Computed values

zinc-blende SiGe (F-43m), vacancy of Ge next to a vacancy of Si, an ordered alloy, charge +1, spin 1/2, about Cs symmetry, nucleus: Ge with 4 Si at 2.38 to 2.44 Å, 5.97 Å from the atom with the most spin, mean of 2 alike by DFT-HSE06 (remark: the isotropic part lacks core polarization) → isotropic ⁷³Ge hyperfine coupling a -9.87 MHz, axial ⁷³Ge hyperfine coupling b (A∥ = a + 2b) -1.28 MHz
tetragonal (P42/nmc) ZrO2, clamped to the polar phase's (001) plane at -2% biaxial strain, in its own lowest orientation by r²SCAN+rVV10 (remark: not checked against measurements) → mean optical permittivity 5.13
hydroxylated α-cristobalite SiO2(101) (4.9 OH/nm², single silanols), etch step (*NH)(*O)2SiF + HF(g) + H2O(g) → (*NH)(*O)SiF2 + *OH + H2O(g) (HF breaking the Si-O back bond, with H2O as the proton's relay; NH in place of one of the site's O neighbours), lateral cell size: 1.63 nm² by rev-vdW-DF2//r²SCAN+rVV10 (remark: r2SCAN+rVV10 missed its lab check on barriers; a better way to the gas may need less) → overall barrier (largest rise from any state to a later one, desorption included) 1.44 eV
abstraction reaction WOCl4 + H → WOCl3 + HCl in the gas phase by transition-state theory with Eckart tunneling on ωB97M-V//ωB97X-D3(BJ) (remark: not checked against measurements; strong spin-orbit coupling is left out) → log10 of the reaction probability per collision (100 °C, high-pressure limit) -3.3, log10 of the reaction probability per collision (200 °C, high-pressure limit) -2.9, log10 of the reaction probability per collision (300 °C, high-pressure limit) -2.7, log10 of the reaction probability per collision (400 °C, high-pressure limit) -2.5
bare Ru(0001), C atom (bonded to 3 H and C) of intact adsorbed acetylacetone (enol), coverage 0.99 per nm² by r²SCAN on r²SCAN+rVV10 geometries → Bader charge of C (ground state) 0.00 e, Bader charge of C (with the core hole, counting its charge) -1.13 e, adsorbate's gain of Bader electrons with the core hole (which overstates the charge transfer) 0.59
HfO2 (amorphous, initially bare) after O → S substitution at 2.5 nm⁻², in-plane supercell area: 1.20 nm2 by r²SCAN+rVV10 (remark: a rebuilt layer, which a real surface needn't reach; one patch of a glass that a learned potential made) → mean Bader charge (added S bonded to 3 Hf) -1.23 e, mean S-Hf bond length (added S bonded to 3 Hf) 2.637 Å
first intermediate in the aqueous cleavage of the Si-O bond of SiF-O at a corner of the cage Si4O6, whose other corners bear H (a cluster model of SiO2) by HF2⁻, 3 further explicit waters, etchant at 1 mol/L, associative path; at this point: adduct by B3LYP-D4/C-PCM → Si-O distance (bond to the leaving group) 1.810 Å
Si-I, point defect Co_Si, spin magnetic moments of 1 and 2 μB in charge states 0 and -1, respectively by DFT-HSE06 (remark: may be a broken-symmetry spin state; such energies were too low in their lab check) → vertical emission energy if radiative (electron capture at charge 0) 0.47 eV, vertical photoionization energy (electron release from charge -1) 0.71 eV, vertical emission energy if radiative (hole capture at charge -1) 0.43 eV, vertical photoionization energy (hole release from charge 0) 0.67 eV